| Compound | Space group | Case | Method | Remark | Surface energy γ [J/m²] |
|---|---|---|---|---|---|
| HfZrNbAl | Amm2 | (104) surface | r2SCAN | - | 2.06 |
| AlWO4 | Cmmm | (010) surface | r2SCAN+U | - | 0.94 |
| ZnInSbTe(0 1 0) | Cc | - | r2SCAN+rVV10 | - | 0.47 |
| Pb2GeTa4O13(0 0 1) | P21 | - | r2SCAN | - | 0.90 |
| patronite VS4(1 3 -1) | - | - | r2SCAN+rVV10 | - | 0.18 |
| GaSiCN | P3m1 | (10-10) surface | r2SCAN | may be polar | 2.46 |
| AlTi2AsO8 | C222 | (201) surface | r2SCAN | - | 1.12 |
| GeSbTe(01-12) | P3m1 | - | r2SCAN | perhaps lowered by a distortion | 0.28 |
| NaMgH3 | Pnma | (001) surface | r2SCAN | - | 0.56 |
| Y3Mg3N5(10-17) | P63/mmc | - | r2SCAN | may be polar | 2.05 |
| Cd2SbAs(0 0 1) | Pca21 | - | r2SCAN+rVV10 | - | 0.55 |
| AlSn2Ge2TaO12(0 1 0) | Cmm2 | - | r2SCAN | - | 0.87 |
| PtSiS(0 0 1) | Pbca | - | r2SCAN | - | 0.61 |
| Al3SiP2ON7(1 0 -1) | Pm | - | r2SCAN | - | 1.37 |
| Y4Ni3ZrO14(10-17) | R-3m | spin-restricted | r2SCAN+U | may be polar | 1.48 |
| NiBeSi(0 1 0) | Pnma | spin-restricted | PBEsol | - | 1.47 |